Simulation summary

| Formula | Symmetry | System | Functional | Remark | Result |
|---|---|---|---|---|---|
| tetragonal AgCuZnGeTe4 | I-4, #82 | - | r²SCAN+rVV10 | - | energy of formation -0.2 eV/atom |
| InAlN2 | P3m1 | temperature: 300 | r²SCAN | - | lattice thermal conductivity along c at 300 K by the Boltzmann equation in r2SCAN 70.35 W/(m K); rise in the lattice thermal conductivity in r2SCAN at 300 K with one isotope of each element 0.98 % |
| monoclinic MoPd7 | C2/m, #12 | - | r²SCAN | - | density 11.76 g/cm³; energy above competing phases 15 meV/atom; cohesive energy 4.37 eV/atom; states at Fermi level 0.88 per eV per atom |
| orthorhombic Cd2ZnSe3 | Cmc21, #36 | - | TASK | - | calculated excess of the least direct gap over the band gap in TASK 0.00 eV |
| trigonal TaRh6In5 | P-3m1, #164 | - | r²SCAN | the magnetic order is undecided | net moment 0.1 μB/atom |
| orthorhombic Ba2CuGeSi2 | Fmmm, #69 | - | r²SCAN+rVV10 | - | volume 25 Å³/atom |
| orthorhombic La3SiN | Pnma, #62 | - | GGA-PBEsol | - | bulk modulus 76 GPa |
| B20 PdAl | - | - | r²SCAN | - | resistivity at 300 K of a square wire 8 nm wide in r2SCAN, with any correction for spin-orbit coupling 36.1 μΩ cm; Drude lifetime of the electrons at 300 K 20.6 fs; phonon-limited resistivity at 77 K by Ziman's formula in r2SCAN, with any correction for spin-orbit coupling 1.79 μΩ cm; plasma energy in r2SCAN 4.22 eV; rise of the phonon-limited resistivity with temperature at 300 K in r2SCAN, with any correction for spin-orbit coupling 0.380 % per K; ratio of the highest to the lowest resistivity by direction in r2SCAN, with any correction for spin-orbit coupling 1.00 |
| PdCu5Al2 | P4/mmm | (111) surface | r²SCAN | - | surface energy 1.5 J/m2 |
| tetragonal CuZn2AlTe4 | I-42m, #121 | - | AMSET without the carriers' screening of phonons (r²SCAN's bands fitted to HSE06's, with spin-orbit coupling) | - | Seebeck coefficient with 10¹⁹ electrons per cm³ at 600 K by AMSET -222 μV/K; rate at which polar phonons scatter electrons in the pure crystal at 600 K 37.2 per ps |
| orthorhombic Y7In3N2 | Cmmm, #65 | - | GGA-PBEsol | - | density 6.14 g/cm³; energy above competing phases 38 meV/atom; states at Fermi level 0.46 per eV per atom |
| monoclinic Cu2CdGeTeSe3 | Cm, #8 | - | r²SCAN with independent particles and HSE06's gap, at long wavelengths | - | long-wave birefringence by independent particles 0.194; long-wave refractive index by independent particles 3.22 |